Calculated properties

K3Na2I5 in Immm
functional: r2SCAN+rVV10 shifted to the HSE06 gap
onset of direct absorption at 1 per μm: 4.84 eV
theoretical onset above band gap: 0.04 eV
onset of direct absorption at 10 per μm: 5.69 eV
direct absorption at 589 nm: 0.00 per μm
efficiency of an ideal solar cell 0.5 μm thick by direct absorption: 0.0 %

GaCo4Sr2Si3 in P4mm
functional: r2SCAN meta-GGA
interband ε2 (0.5 eV): 30
interband ε2 (0.75 eV): 25
interband ε2 (1 eV): 24
interband ε2 (1.25 eV): 23
interband ε2 (1.5 eV): 17
interband ε2 (2 eV): 11

TiCaTlCl6 in C2/c
functional: r2SCAN+U+rVV10 shifted to the HSE06 gap
refractive index at 589 nm (at 36° from a): 1.83
refractive index at 589 nm (at 36° from c): 1.85
refractive index at 589 nm (along b): 1.85

NH5SnPO4F in Pnma
functional: r2SCAN+rVV10
density: 3.22 g/cm³

Li2PbCdBr6 in R3
functional: r2SCAN shifted to the HSE06 gap with spin–orbit coupling
refractive index at 589 nm (across c): 2.17
refractive index at 589 nm (along c): 2.13

CoIr2Ga4 in R-3m
functional: r2SCAN meta-GGA
states at the Fermi level: 0.40 per eV per atom

NiMoP in P-62m
functional: r2SCAN meta-GGA
unscreened plasma energy of free electrons: 2.63 eV
lowest plasmon: 23.77 eV
sunlight absorbed by an opaque piece: 46 %
daylight through a 10 nm film: 22 %
width of hyperbolic range: 0.00 eV
mean interband ε2 from 800 to 2500 nm: 37

AlCa2SrO in P4/mmm
functional: r2SCAN meta-GGA
energy of formation: -1.34 eV per atom